r²SCAN+rVV10 predicts that BiAuBa2 (Fm-3m) has a volumetric mass density of 7.97 g/cm^3, a decomposition energy (negative if stable) of 24 meV/atom and an E_coh of 3.73 eV per atom.